MgFeSn2H6 (Amm2) / MACE-MPA-0 (machine-learned potential) / ΔHf: 0.21 eV/atom
YSc2InN4 (I4/mmm) / DFT-PBE / ΔHf: -1.28 eV/atom
YAu2Cd (Fm-3m) / MACE-MPA-0 (machine-learned potential) / ΔHf: -0.68 eV/atom
SrZn2Ge2 (I4/mmm) / DFT-r2SCAN / ΔHf: -0.42 eV/atom